Simulation summary

[HSE] zinc-blende GaP, sulfur–sulfur defect pair (S_P–S_P), charge +1, spin 1/2, about C2v symmetry, nucleus: S with 4 Ga at 2.38 to 2.53 Å, part of the defect, 2.53 Å from the atom with the most spin, mean of 2 alike (remark: this charge is never the stable one): ³³S nuclear quadrupole coupling constant = 6.29 MHz, quadrupole asymmetry parameter = 0.04, ∫(ρ↑ − ρ↓) dV over the atom's Voronoi cell = 0.105 electrons, spin-up minus spin-down s occupation in the atom's PAW sphere = 0.022 electrons, integrated p spin density inside the atomic PAW sphere = 0.040 electrons, d-projected spin magnetization within the atom's PAW sphere = 0.006 electrons